Simulation summary

formula  symmetry  method  remark  result
tetragonal Cs₄TlI₄Cl  I4, no. 79  PBEsol  -  shear modulus (Hill average) 4.63 GPa; Young's modulus (Hill average) 12.16 GPa; elastic constant C11 24.62 GPa; elastic constant C12 7.06 GPa; elastic constant C13 2.84 GPa; elastic constant C33 23.35 GPa
KInSiGeO6  C2  PBEsol  -  shear modulus (Hill average) 49.61 GPa; Young's modulus (Hill average) 127.2 GPa; highest zone-centre vibration of the computed cell 961.6 cm⁻¹; energy of mixing from KInGe2O6 and KInSi2O6 in the C2/c structure 4.107 meV/atom; Poisson's ratio (Hill average) 0.282; longitudinal speed of sound in a polycrystal 6.015 km/s
monoclinic Mg₈NiRh₃  C2/m, no. 12  SevenNet-l3i5 (machine-learned potential)  -  shear modulus (Hill average) 26.82 GPa; Young's modulus (Hill average) 71.18 GPa; highest zone-centre vibration of the computed cell 305.9 cm⁻¹; energy of mixing from Mg2Rh and Mg2Ni in the I4/mmm structure 0.438 meV/atom; Poisson's ratio (Hill average) 0.327; longitudinal speed of sound in a polycrystal 4.779 km/s
tetragonal V₅RhSi₂  P-4m2, no. 115  MACE-MPA-0 (machine-learned potential)  -  shear modulus (Hill average) 90.52 GPa; Young's modulus (Hill average) 235.1 GPa; elastic constant C11 322.1 GPa; elastic constant C12 142.5 GPa; elastic constant C13 123.8 GPa; elastic constant C33 328.9 GPa
cubic VMo₂Mn  F-43m, no. 216  PBEsol  -  shear modulus (Hill average) 121.8 GPa; Young's modulus (Hill average) 316.6 GPa; elastic constant C11 486.2 GPa; elastic constant C12 152.4 GPa; elastic constant C44 98.42 GPa; Poisson's ratio (Hill average) 0.300
tetragonal YPbO₂Cl  I4mm, no. 107  PBEsol  -  shear modulus (Hill average) 16.62 GPa; Young's modulus (Hill average) 43.65 GPa; elastic constant C11 120.6 GPa; elastic constant C12 51.98 GPa; elastic constant C13 19.95 GPa
hexagonal NaZnBi  P6₃mc, no. 186  PET-OMat-S (machine-learned potential)  -  shear modulus (Hill average) 18.07 GPa; Young's modulus (Hill average) 45.70 GPa; elastic constant C11 58.76 GPa; elastic constant C12 26.49 GPa; elastic constant C13 18.79 GPa; elastic constant C33 48.32 GPa
monoclinic ordered Zn₀.₂Cd₀.₈S₀.₂Se₀.₂Te₀.₆  Cm, no. 8  MACE-MPA-0 (machine-learned potential)  -  shear modulus (Hill average) 15.07 GPa; Young's modulus (Hill average) 40.01 GPa; Poisson's ratio (Hill average) 0.328; longitudinal speed of sound in a polycrystal 3.320 km/s; transverse speed of sound in a polycrystal 1.681 km/s; elastic Debye temperature 177.8 K
trigonal SrCa₂Sb₂  P-3m1, no. 164  PET-OMAD-S (machine-learned potential)  -  shear modulus (Hill average) 16.05 GPa; Young's modulus (Hill average) 41.00 GPa; elastic constant C11 58.09 GPa; elastic constant C12 22.71 GPa; elastic constant C13 25.28 GPa; elastic constant C33 29.82 GPa
monoclinic PdAu₄Sn  C2/m, no. 12  SevenNet-l3i5 (machine-learned potential)  -  shear modulus (Hill average) 10.12 GPa; Young's modulus (Hill average) 29.47 GPa; Poisson's ratio (Hill average) 0.457; longitudinal speed of sound in a polycrystal 2.893 km/s; transverse speed of sound in a polycrystal 0.817 km/s; elastic Debye temperature 104.9 K
monoclinic In₂SSe₂  C2/m, no. 12  PET-MAD-S 1.6 (machine-learned potential)  -  shear modulus (Hill average) 24.16 GPa; Young's modulus (Hill average) 59.98 GPa; Poisson's ratio (Hill average) 0.241; longitudinal speed of sound in a polycrystal 3.595 km/s; transverse speed of sound in a polycrystal 2.100 km/s; elastic Debye temperature 235.8 K
monoclinic AlPS₃  C2/m, no. 12  PET-OMAD-S+D3(BJ) (machine-learned potential)  -  shear modulus (Hill average) 15.36 GPa; Young's modulus (Hill average) 39.32 GPa; highest zone-centre vibration of the computed cell 501.4 cm⁻¹; Poisson's ratio (Hill average) 0.280
monoclinic Mo₃RuCN₃  Pm, no. 6  SevenNet-0 (machine-learned potential)  doubtful: the cell is unstable against strain in DFT  shear modulus (Hill average) 57.94 GPa; Young's modulus (Hill average) 161.3 GPa; Poisson's ratio (Hill average) 0.392; longitudinal speed of sound in a polycrystal 6.068 km/s; transverse speed of sound in a polycrystal 2.559 km/s; elastic Debye temperature 394.8 K
rhombohedral Pd₃PtAs₈  R-3, no. 148  PET-OMAD-S (machine-learned potential)  -  shear modulus (Hill average) 61.12 GPa; Young's modulus (Hill average) 157.5 GPa; highest zone-centre vibration of the computed cell 264.6 cm⁻¹; energy of mixing from PtAs2 and PdAs2 in the Pa-3 structure -1.303 meV/atom; Poisson's ratio (Hill average) 0.288; longitudinal speed of sound in a polycrystal 4.891 km/s
rhombohedral KIrF₆  R-3m, no. 166  PBEsol  -  shear modulus (Hill average) 6.30 GPa; Young's modulus (Hill average) 16.78 GPa; elastic constant C11 26.57 GPa; elastic constant C12 16.33 GPa; elastic constant C13 8.62 GPa; elastic constant C33 29.50 GPa
orthorhombic BeMn₂O₃  Imm2, no. 44  PET-OMat-S (machine-learned potential)  not the ground state  shear modulus (Hill average) 42.58 GPa; Young's modulus (Hill average) 114.4 GPa; Poisson's ratio (Hill average) 0.343; longitudinal speed of sound in a polycrystal 6.631 km/s; transverse speed of sound in a polycrystal 3.239 km/s; elastic Debye temperature 481.6 K